At the r2SCAN meta-GGA level, tetragonal Ti2CN (I41/amd) shows a phonon-limited resistivity at 300 K along the best direction in r2SCAN of 12.63 μΩ cm, a ratio of the highest to the lowest resistivity by direction in r2SCAN of 1.70, a phonon-limited resistivity at 77 K by Ziman's formula in r2SCAN of 0.68 μΩ cm, a rise of the phonon-limited resistivity with temperature at 300 K in r2SCAN of 0.502 % per K, a Drude lifetime of the electrons at 300 K in r2SCAN of 10.7 fs and a plasma energy in r2SCAN of 5.58 eV. At the r2SCAN meta-GGA level, trigonal MgHfAgB3 (P-3m1) shows a phonon-limited resistivity at 300 K along the best direction in r2SCAN of 8.50 μΩ cm, a ratio of the highest to the lowest resistivity by direction in r2SCAN of 4.33, a phonon-limited resistivity at 77 K by Ziman's formula in r2SCAN of 1.79 μΩ cm, a rise of the phonon-limited resistivity with temperature at 300 K in r2SCAN of 0.410 % per K, a Drude lifetime of the electrons at 300 K of 26.3 fs and a plasma energy in r2SCAN of 4.03 eV. At the r2SCAN meta-GGA level, ZnTi6N4 (Cmcm) shows a phonon-limited resistivity at 300 K along the best direction in r2SCAN of 44.65 μΩ cm. At the r2SCAN meta-GGA level, orthorhombic Hf4AlC2 (Cmcm) shows a phonon-limited resistivity at 300 K along the best direction in r2SCAN of 20.32 μΩ cm. According to r2SCAN meta-GGA, hexagonal Y3InS2 (P63/mmc) has a phonon-limited resistivity at 300 K along the best direction in r2SCAN of 98.56 μΩ cm, a ratio of the highest to the lowest resistivity by direction in r2SCAN of 1.18, a phonon-limited resistivity at 77 K by Ziman's formula in r2SCAN of 23.26 μΩ cm, a rise of the phonon-limited resistivity with temperature at 300 K in r2SCAN of 0.347 % per K, a Drude lifetime of the electrons at 300 K in r2SCAN of 5.5 fs and a plasma energy in r2SCAN of 2.84 eV. At the r2SCAN meta-GGA level, tetragonal MgCoGe (P4/nmm) shows a phonon-limited resistivity at 300 K along the best direction in r2SCAN of 15.64 μΩ cm, a ratio of the highest to the lowest resistivity by direction in r2SCAN of 1.15, a phonon-limited resistivity at 77 K by Ziman's formula in r2SCAN of 2.57 μΩ cm, a rise of the phonon-limited resistivity with temperature at 300 K in r2SCAN of 0.366 % per K, a Drude lifetime of the electrons at 300 K in r2SCAN of 13.8 fs and a plasma energy in r2SCAN of 4.55 eV. According to r2SCAN meta-GGA, hexagonal HfBeSi (P63/mmc) has a phonon-limited resistivity at 300 K along the best direction in r2SCAN of 12.56 μΩ cm, a ratio of the highest to the lowest resistivity by direction in r2SCAN of 1.04, a phonon-limited resistivity at 77 K by Ziman's formula in r2SCAN of 1.45 μΩ cm, a rise of the phonon-limited resistivity with temperature at 300 K in r2SCAN of 0.426 % per K, a Drude lifetime of the electrons at 300 K in r2SCAN of 48.2 fs and a plasma energy in r2SCAN of 2.81 eV. According to r2SCAN meta-GGA, ErGa3 (Pm-3m) has a phonon-limited resistivity at 300 K along the best direction in r2SCAN of 14.51 μΩ cm, a ratio of the highest to the lowest resistivity by direction in r2SCAN of 1.00, a phonon-limited resistivity at 77 K by Ziman's formula in r2SCAN of 2.76 μΩ cm, a rise of the phonon-limited resistivity with temperature at 300 K in r2SCAN of 0.349 % per K, a Drude lifetime of the electrons at 300 K in r2SCAN of 6.2 fs and a plasma energy in r2SCAN of 7.40 eV. According to r2SCAN meta-GGA, ZrBeC (P63/mmc) has a phonon-limited resistivity at 300 K along the best direction in r2SCAN of 6.80 μΩ cm, a ratio of the highest to the lowest resistivity by direction in r2SCAN of 1.27, a phonon-limited resistivity at 77 K by Ziman's formula in r2SCAN of 0.45 μΩ cm, a rise of the phonon-limited resistivity with temperature at 300 K in r2SCAN of 0.473 % per K, a Drude lifetime of the electrons at 300 K in r2SCAN of 34.7 fs and a plasma energy in r2SCAN of 4.39 eV. According to r2SCAN meta-GGA, monoclinic V5W5Si6 (Cm) has a phonon-limited resistivity at 300 K along the best direction in r2SCAN of 122.24 μΩ cm. According to r2SCAN meta-GGA, monoclinic Hf5O2N5 (C2/m) has a phonon-limited resistivity at 300 K along the best direction in r2SCAN of 22.82 μΩ cm. According to r2SCAN meta-GGA, trigonal ScZr4B4C3 (P3m1) has a phonon-limited resistivity at 300 K along the best direction in r2SCAN of 39.63 μΩ cm. At the r2SCAN meta-GGA level, trigonal K2Na5F (P-3m1) shows a phonon-limited resistivity at 300 K along the best direction in r2SCAN of 4.53 μΩ cm, a ratio of the highest to the lowest resistivity by direction in r2SCAN of 32.15, a phonon-limited resistivity at 77 K by Ziman's formula in r2SCAN of 1.35 μΩ cm, a rise of the phonon-limited resistivity with temperature at 300 K in r2SCAN of 0.346 % per K, a Drude lifetime of the electrons at 300 K in r2SCAN of 37.0 fs and a plasma energy in r2SCAN of 4.45 eV. According to r2SCAN meta-GGA, trigonal MgZr2N3 (P-3m1) has a phonon-limited resistivity at 300 K along the best direction in r2SCAN of 49.03 μΩ cm, a ratio of the highest to the lowest resistivity by direction in r2SCAN of 3.70, a phonon-limited resistivity at 77 K by Ziman's formula in r2SCAN of 8.06 μΩ cm, a rise of the phonon-limited resistivity with temperature at 300 K of 0.401 % per K, a Drude lifetime of the electrons at 300 K in r2SCAN of 3.9 fs and a plasma energy in r2SCAN of 4.39 eV. According to r2SCAN meta-GGA, HfZrN2 (R-3m) has a phonon-limited resistivity at 300 K along the best direction in r2SCAN of 17.51 μΩ cm, a ratio of the highest to the lowest resistivity by direction in r2SCAN of 1.22, a phonon-limited resistivity at 77 K by Ziman's formula in r2SCAN of 2.22 μΩ cm, a rise of the phonon-limited resistivity with temperature at 300 K in r2SCAN of 0.410 % per K, a Drude lifetime of the electrons at 300 K in r2SCAN of 4.2 fs and a plasma energy in r2SCAN of 7.88 eV. At the r2SCAN meta-GGA level, orthorhombic TiNbB4 (Immm) shows a phonon-limited resistivity at 300 K along the best direction in r2SCAN of 5.62 μΩ cm. At the r2SCAN meta-GGA level, HoCo3B2 (P6/mmm) shows a phonon-limited resistivity at 300 K along the best direction in r2SCAN of 6.98 μΩ cm, a ratio of the highest to the lowest resistivity by direction in r2SCAN of 8.21, a phonon-limited resistivity at 77 K by Ziman's formula in r2SCAN of 1.95 μΩ cm, a rise of the phonon-limited resistivity with temperature at 300 K in r2SCAN of 0.411 % per K, a Drude lifetime of the electrons at 300 K in r2SCAN of 15.0 fs and a plasma energy in r2SCAN of 4.39 eV. At the r2SCAN meta-GGA level, monoclinic BiSc6Se5 (C2/m) shows a phonon-limited resistivity at 300 K along the best direction in r2SCAN of 66.79 μΩ cm. According to r2SCAN meta-GGA, KSrAg2Sb2 (P-3m1) has a phonon-limited resistivity at 300 K along the best direction in r2SCAN of 12.74 μΩ cm, a ratio of the highest to the lowest resistivity by direction in r2SCAN of 670.69, a phonon-limited resistivity at 77 K by Ziman's formula in r2SCAN of 3.77 μΩ cm, a rise of the phonon-limited resistivity with temperature at 300 K in r2SCAN of 0.348 % per K, a Drude lifetime of the electrons at 300 K in r2SCAN of 22.2 fs and a plasma energy in r2SCAN of 3.40 eV. According to r2SCAN meta-GGA, cubic CuS2 (Pa-3) has a phonon-limited resistivity at 300 K along the best direction in r2SCAN of 33.11 μΩ cm, a ratio of the highest to the lowest resistivity by direction in r2SCAN of 1.00, a phonon-limited resistivity at 77 K by Ziman's formula in r2SCAN of 4.98 μΩ cm, a rise of the phonon-limited resistivity with temperature at 300 K of 0.371 % per K, a Drude lifetime of the electrons at 300 K in r2SCAN of 7.6 fs and a plasma energy in r2SCAN of 4.41 eV. At the r2SCAN meta-GGA level, hexagonal ScNb2B6 (P6/mmm) shows a phonon-limited resistivity at 300 K along the best direction in r2SCAN of 7.51 μΩ cm, a ratio of the highest to the lowest resistivity by direction in r2SCAN of 1.18, a phonon-limited resistivity at 77 K by Ziman's formula in r2SCAN of 0.51 μΩ cm, a rise of the phonon-limited resistivity with temperature at 300 K in r2SCAN of 0.487 % per K, a Drude lifetime of the electrons at 300 K in r2SCAN of 16.9 fs and a plasma energy in r2SCAN of 6.04 eV. At the r2SCAN meta-GGA level, Sc6ZrN7 (R-3m) shows a phonon-limited resistivity at 300 K along the best direction in r2SCAN of 23.07 μΩ cm, a ratio of the highest to the lowest resistivity by direction in r2SCAN of 1.50, a phonon-limited resistivity at 77 K by Ziman's formula in r2SCAN of 1.18 μΩ cm, a rise of the phonon-limited resistivity with temperature at 300 K of 0.494 % per K, a Drude lifetime of the electrons at 300 K in r2SCAN of 17.3 fs and a plasma energy in r2SCAN of 3.30 eV. According to r2SCAN meta-GGA, Ac2Ag3Al5 (P4mm) has a phonon-limited resistivity at 300 K along the best direction in r2SCAN of 21.60 μΩ cm, a ratio of the highest to the lowest resistivity by direction in r2SCAN of 1.85, a phonon-limited resistivity at 77 K by Ziman's formula in r2SCAN of 4.69 μΩ cm, a rise of the phonon-limited resistivity with temperature at 300 K in r2SCAN of 0.356 % per K, a Drude lifetime of the electrons at 300 K in r2SCAN of 9.7 fs and a plasma energy in r2SCAN of 4.45 eV. At the r2SCAN meta-GGA level, hexagonal LaCu2Al3 (P6/mmm) shows a phonon-limited resistivity at 300 K along the best direction in r2SCAN of 16.21 μΩ cm, a ratio of the highest to the lowest resistivity by direction in r2SCAN of 1.00, a phonon-limited resistivity at 77 K by Ziman's formula in r2SCAN of 2.61 μΩ cm, a rise of the phonon-limited resistivity with temperature at 300 K in r2SCAN of 0.367 % per K, a Drude lifetime of the electrons at 300 K of 15.1 fs and a plasma energy in r2SCAN of 4.46 eV.